Computed values

- Ag2PbPdBr8 (P2/m): r²SCAN+rVV10 resistivity times mean free path along worst axis 243 ×10⁻¹⁶ Ω m²
- C₂TaV₃ (Imma, No. 74): DFT (r2SCAN) absorption of a small sphere in water (400 to 700 nm) 13 μm²/μm³, absorption of a small sphere in water (700 to 1350 nm) 5.2 μm²/μm³
- AuCuTe₂ (I4̄2d, No. 122): r²SCAN+rVV10 electrons per atom (filled shells, Te 5p) 4.5, band centre from the Fermi level (filled shells, Te 5p) -3.05 eV
- BaCo₂O₈P₂ (P3̄, No. 147): r²SCAN+U electrons per atom (filled shells, O 2p) 5.2, band centre from the valence band top (filled shells, O 2p) -3.40 eV
- In₄Pd₂SrY (Amm2, No. 38): DFT (r2SCAN) plasma frequency 3.95 eV, rms Fermi velocity 5.34 ×10⁵ m/s, resistivity times mean free path 18.2 ×10⁻¹⁶ Ω m², lowest plasma frequency 3.76 eV, highest plasma frequency 4.20 eV, resistivity times mean free path along best axis 16.5 ×10⁻¹⁶ Ω m²
- C₁₂H₁₆Br₂CuN₈ (C2/c, No. 15): r²SCAN+rVV10 shifted to the HSE06 gap refractive index at long wavelengths 1.72, electronic permittivity 2.95, refractive index at 589 nm 1.74, birefringence at long wavelengths 0.069, birefringence at 589 nm 0.071, Abbe number 40
- Cr₂O₂₄P₆SbTi₃ (P1, No. 1): r²SCAN+U mean Bader charge (Cr) 1.58 e, mean Bader charge (Ti) 2.38 e, mean Bader charge (Sb) 2.19 e, mean Bader charge (P) 3.90 e, mean Bader charge (O) -1.49 e
- Ca2Ir3 (Immm): DFT (r2SCAN) net moment 0.00 μB per atom